We ran r2SCAN on the (11-20) surface of AlBSb2 (R3m) (8.0 Å film) and found that its E_vac − E_VBM is 4.9 eV.

We ran PBE on Ge3Si (P3m1, #156) and found that its cell volume per atom is 23 Å³/atom.

When GeSe6Sn2 (C2/m, #12) is calculated with rev-vdW-DF2, the calculated Eg is 0.0 eV.

When CoGa8Lu2 (P4/mmm, #123) is calculated with r2SCAN, the DOS within ~0.4 eV of EF is 0.315 states/eV per atom.

We ran LDA on Ti3GeO8 (Imm2) and found that its mean separation ⟨d⟩ between germanium and its 4 closest neighbors is 1.857 Å.

When a neutral arsenic-site vacancy (8-fold site) in As2Zr (Pnma, #62) (24-site supercell, μ_Zr at the Zr-rich limit) is calculated with PET-OMAD-S (machine-learned potential), the formation energy is -0.2 eV.

We ran SCAN on Mo4S7Se (P3m1, #156) (remark: doubtful: it includes the strain energy of another functional's geometry) and found that its E_form is -0.9 eV atom⁻¹.

When the (11-20) CHfW surface (P3m1, #156) (6.2 Å thick) is calculated with PBEsol, the mean NN distance is 2.088 Å, the slab thickness between the outermost nuclei is 4.720 Å and the minimum atomic pair distance r_min is 1.991 Å.

When the (100) surface of KCuS2 (Cmcm) (10.8 Å film) is calculated with PBEsol+D3(BJ), the E_vac − E_CBM is 4.2 eV.

When Al6CuRu5 (Cmmm, #65) is calculated with PBEsol, the DOS within ~0.4 eV of EF is 0.493 states/eV per atom.

We ran HSE06@PBE on a sheet of SnGeSeTe (P21/m) (4 layers) and found that its calculated Eg^dir is 1.026 eV.

We ran PET-OMAD-S (machine-learned potential) on the (010) SiTi surface (Cmmm, #65) (4.2 Å thick) and found that its E_surf is 1.3 J/m^2.

We ran MACE-MPA-0+D3(BJ) (machine-learned potential) on GaAlN2 (Cm) and found that its E_form is -1.1 eV atom⁻¹.

When neutral interstitial bismuth in BiGdPt (F-43m, #216) (supercell of 24 atoms) is calculated with r2SCAN (remark: doubtful), the total spin moment ms of the cell is 56.11 μB and the maximum site-projected spin moment is 7.028 μB.

We ran PBE on O4TiV (P2_1/m, #11) and found that its maximum site-projected spin moment is 0.672 μB.

When the (001) surface of tetragonal WSi2 (I4/mmm) (15.6 Å film) is calculated with PW91, the WF is 4.5 eV. Measurements on WSi2 (I4/mmm) find a work function of 4.62 eV.

When Br substituting for Se (site 3 of 3) in InGa3TeSe3 (P3m1) (1 in 12) is calculated with PBE+D3(BJ), the calculated largest spacing between adjacent energy levels near the Fermi level is 0.206 eV.

We ran PW91 on MgO and found that its calculated Eg is 4.6 eV. In the lab, MgO (Fm-3m) shows a band gap of 7.8 eV (magnesia).

When the (010) AsGa3NP surface (Cm, #8) (5.5 Å thick) is calculated with PBEsol, the E_vac − E_VBM is 5.3 eV.

When BiBr3 (P-31m, #162) is calculated with rSCAN, the me* is 0.52 m_e.

When a neutral platinum-on-scandium antisite defect in CaPt4Sc (F-43m, #216) (vs. pure elements, 24 atoms/cell) is calculated with PBEsol, the formation energy is 2.6 eV.

We ran PBE on the (11-20) surface of InAl2As3 (P3m1) (6.2 Å film) and found that its E_vac − E_CBM is 4.8 eV.

When TiOBr (Pmmn) is calculated with SevenNet-0 (machine-learned potential) (remark: doubtful: it includes the strain energy of another functional's geometry), the E_form is -2.2 eV atom⁻¹.

When the (11-20) surface of InGaZnO4 (R3m) (6.6 Å film) is calculated with LDA, the mean NN distance is 1.915 Å, the slab thickness between the outermost nuclei is 5.154 Å and the minimum atomic pair distance r_min is 1.836 Å.

We ran PET-OMat-S (machine-learned potential) on the (010) Al3Cu2Ir surface (Cmmm, #65) (12.5 Å thick) and found that its E_surf is 1.1 J/m^2.

When an atomically thin sheet of MoSe4W (C2/m, #12) (1L) is calculated with optB88-vdW, the E_vac − E_CBM is 3.8 eV.

When a neutral tungsten-site vacancy in MoW (Cmmm, #65) (supercell of 32 atoms) is calculated with PBE, the DOS within ~0.4 eV of EF is 0.561 states/eV per atom.

We ran PBEsol+D3(BJ) on AlInN2 (P3m1, #156) (remark: doubtful: it includes the strain energy of another functional's geometry) and found that its mixing energy relative to AlN and InN in the P63mc structure is 107.6 meV atom⁻¹.

When IrCoGeSi (P21) is calculated with PBEsol, the bulk modulus is 226 GPa.

When the (001) orthorhombic PtSi surface (Pnma, #62) (11.8 Å thick) is calculated with BLYP (remark: doubtful: it includes the strain energy of another functional's geometry), the E_surf is 0.9 J/m^2.

When an atomically thin sheet of Ge2SSe (P2_1/m, #11) (1L) is calculated with rev-vdW-DF2, the E_vac − E_CBM is 3.5 eV.

We ran r²SCAN+D3(BJ) on a neutral titanium-site vacancy (site 1 of 2) in HfO8Ti2Zr (Cm, #8) (supercell of 36 atoms) and found that its total spin moment ms of the cell is 4 μB and its maximum site-projected spin moment is 1.200 μB.